crystal & symmetry & method & remark & result \\
\hline
Ti4TaCu3 & P4/mmm, no. 123 & DFT (PBEsol) & - & average DOS within approximately ±0.2 eV of the Fermi level 1.287 states/eV per atom \\
C2SbO3 & C2/m, no. 12 & MACE-MPA-0+D3(BJ) (machine-learned potential) & doubtful: it relaxed to a cell whose proportions differ from the given one's by over 8% & compression modulus 22 GPa \\
NaBiSn2O6 & Imm2, no. 44 & DFT (PBEsol) & - & heat of formation -1.59 eV per atom \\
In2GaN3 & Imm2, no. 44 & vdW-DF3-opt2 & - & heat of formation -0.18 eV per atom \\